Calculated properties

According to r2SCAN, palladium(II) selenide (P42/mmc) has a D(E) averaged from about 0.4 eV below to about 0.4 eV above E_F of 0.439 states/eV per atom.